Calculated properties

SBr2 (Fdd2) by r2SCAN+rVV10 => heat of formation 0.09 eV per atom
HfTeSe (P3m1) by r2SCAN+D4 => heat of formation -1.26 eV per atom
Tl$_3$Au (Pm$\bar{3}$m) by DFT (r2SCAN) => heat of formation 0.06 eV per atom
InPd$_3$Ba$_2$ (R$\bar{3}$m) by DFT (r2SCAN) => heat of formation -0.59 eV per atom
Ca2Hg2FeO5 (R-3m) by r2SCAN+U => heat of formation -1.93 eV per atom
ThCuGe (P63/mmc) by DFT (r2SCAN) => heat of formation -0.68 eV per atom
Ag2BaGeS4 (I-42m) by DFT-PBE => heat of formation -0.79 eV per atom
Tl2LuF5 (Cmcm) by DFT (r2SCAN) => heat of formation -3.12 eV per atom
Zn4ON2 (R3m) by r2SCAN+rVV10 => heat of formation -0.50 eV per atom
CuNa$_4$F$_5$ (R$\bar{3}$m) by DFT-PBEsol => heat of formation -2.37 eV per atom
AlMnLiF$_6$ (P312) by r2SCAN+U => heat of formation -3.44 eV per atom
Tm-Cu-Au compound TmCuAu6 (Fm-3m) by DFT (r2SCAN) => heat of formation -0.27 eV per atom